{"compound": "wurtzite GaN", "space_group": "P63mc", "system": "Al on Ga's site next to interstitial N, in its lowest form at each charge", "method": "DFT-HSE06", "remark": "not checked against measurements", "(+1/0) charge transition level above the VBM at -1.5% hydrostatic volume change [eV]": 1.883, "(+1/0) charge transition level above the VBM at +1.5% hydrostatic volume change [eV]": 1.956, "(+1/0) charge transition level above the VBM at -2% biaxial strain in the (001) plane [eV]": 1.792, "ε(+1/0) − E_VBM for the lowest-energy orientation under [100] uniaxial stress at -1% strain [eV]": 1.845, "ε(+1/0) − E_VBM for the lowest-energy orientation under [100] uniaxial stress at +1% strain [eV]": 1.885}
{"compound": "4H-SiC", "space_group": "P63mc", "system": "Ga on Si's site next to vanadium (V, which isn't a vacancy) on Si's site, in its lowest form at each charge", "method": "DFT-HSE06", "remark": "not checked against measurements", "(0/-1) charge transition level above the VBM at -1.5% hydrostatic volume change [eV]": 1.613, "(0/-1) charge transition level above the VBM at +1.5% hydrostatic volume change [eV]": 1.517, "(0/-1) charge transition level above the VBM at -2% biaxial strain in the (001) plane [eV]": 1.604, "(0/-1) charge transition level above the VBM at +2% biaxial strain in the (001) plane [eV]": 1.359, "ε(0/-1) − E_VBM for the lowest-energy orientation under [100] uniaxial stress at -1% strain [eV]": 1.513, "ε(0/-1) − E_VBM for the lowest-energy orientation under [100] uniaxial stress at +1% strain [eV]": 1.506}
{"compound": "beta-Si₃N₄", "space_group": "No. 176", "system": "C_Si-Ti_Si, energetically preferred configuration in each charge state", "method": "DFT-HSE06", "remark": "the supercell may bias an open shell's anisotropy; its two charges lie on unlike sites or axes; not checked against measurements", "(0/-1) charge transition level above the VBM at -1.5% hydrostatic volume change [eV]": 3.540, "(0/-1) charge transition level above the VBM at +1.5% hydrostatic volume change [eV]": 3.189, "(0/-1) charge transition level above the VBM at +2% biaxial strain in the (001) plane [eV]": 2.688, "ε(0/-1) − E_VBM for the lowest-energy orientation under [100] uniaxial stress at -1% strain [eV]": 3.406, "ε(0/-1) − E_VBM for the lowest-energy orientation under [100] uniaxial stress at +1% strain [eV]": 3.220}
{"compound": "fluorite CaF₂", "system": "Va_Ca-Fᵢ, energetically preferred configuration in each charge state", "method": "DFT-HSE06", "remark": "the supercell may bias an open shell's anisotropy; not checked against measurements", "(-1/-2) charge transition level above the VBM at -1.5% hydrostatic volume change [eV]": 2.694, "(-1/-2) charge transition level above the VBM at +1.5% hydrostatic volume change [eV]": 2.591, "charge transition level ε(-1/-2) relative to the VBM at -2% biaxial strain in the (001) plane, most favorable defect orientation [eV]": 2.680, "charge transition level ε(-1/-2) relative to the VBM at +2% biaxial strain in the (001) plane, most favorable defect orientation [eV]": 2.430, "ε(-1/-2) − E_VBM for the lowest-energy orientation under [110] uniaxial stress at -1% strain [eV]": 2.644, "ε(-1/-2) − E_VBM for the lowest-energy orientation under [110] uniaxial stress at +1% strain [eV]": 2.610}